DFT results

1. Cd2Si2SbAs3 in C2, (210) surface: r²SCAN+rVV10 E_surf 0.7 J/m^2
2. iron(II) telluride in Cmme: r²SCAN+rVV10 net spin moment 0.0 μB per atom
3. BGGS in P1: HSE06+D3 atomic volume 22 Å³/atom
4. 2H-SnS2 in P-3m1: r²SCAN+rVV10 D_calc 4.39 g/cm³, decomposition energy ΔE_d (compound minus competing phases) -86 meV atom⁻¹, cohesive energy 3.73 eV atom⁻¹; vs expt.: density 4.5 g/cm³ (hexagonal), cohesive energy 3.49 eV per atom (heats of formation)
5. nickel sesquioxide in R-3c: r²SCAN+U G 82 GPa, Young's modulus (Y) 216 GPa
6. Ca3Pd2Al9 in Immm, (100) facet: r²SCAN+rVV10 E_surf 1.2 J/m^2
7. MgFe2O6 in P-31m: r²SCAN G 82 GPa, Young's modulus (Y) 208 GPa
8. PdAs2O6 in P-31m, interstitial Cu: r²SCAN interstitial copper binding energy -1.89 eV, lattice volume expansion due to a single copper interstitial 24.5 Å3, Δμ_tot of the cell upon incorporation of a single Cu atom 1 Bohr magnetons
9. CdGa4Sb4Se in Cm: the study of doping limits (r²SCAN, against HSE06's band edges) p-type doping limit relative to the valence band maximum -0.37 eV, n-type doping limit below the conduction band minimum -0.10 eV, max(n-type doping limit below CBM, p-type doping limit above VBM) -0.10 eV
10. BaInBi in Pnma: r²SCAN+rVV10 G 15 GPa, Young's modulus (Y) 38 GPa
11. Bi2MgMnO6 in R3, neutral O vacancy: r²SCAN+U change in net magnetic moment per vacancy 0.00 Bohr magnetons
12. ZrTa2B4 in Immm: r²SCAN atomic volume 11 Å³/atom
13. ZnMnSi2O6 in P21/c: r²SCAN+U bulk modulus B 99 GPa
14. Y3Zr2Sb3 in P63/mcm: GGA-PBEsol net spin moment 0.0 μB per atom
15. ScCr(BO3)2 in R-3, (10-14) facet: r²SCAN+U adsorption energy of H2O at a cation site -1.44 eV, adsorption energy of CO at a cation site -0.83 eV, CO adsorption energy minus H2O adsorption energy on a metal/metalloid cation 0.61 eV
16. Zn2GeTe4 in I-42m: HSE06+D3 E_f -0.3 eV atom⁻¹
17. Sr5Nb3O12F in P63/m, (10-11) facet: band alignment in G0W0 (on r²SCAN's bands) (remark: about 0.4 eV less on a face of like energy; a learned potential puts a cut that couldn't be used 0.09 J/m² lower) IP (G0W0, most stable surface) 7.77 eV, G0W0 electron affinity of the most stable surface 1.03 eV
18. CdSiN2 in Pna21, (100) surface: DD-RSH-CAM, as a correction to r²SCAN depth of the valence band maximum below the vacuum level from DD-RSH-CAM 6.23 eV, electron affinity χ calculated with DD-RSH-CAM 2.98 eV
19. Sn3WO6 in C2/c: r²SCAN+U E_f -1.8 eV atom⁻¹
20. Sr5Tl3 in I4/mcm: GGA-PBEsol E_f -0.4 eV atom⁻¹
21. CdZnTeSe in R3m: HSE06+D3 net spin moment 0.0 μB per atom
22. Sc3Zr2 in C2/m: r²SCAN G 40 GPa, Young's modulus (Y) 99 GPa
23. Co4Ga3Ge in R-3m: r²SCAN bulk modulus B 184 GPa
24. Pt9Zn2Sb in P4/mmm: r²SCAN net spin moment 0.0 μB per atom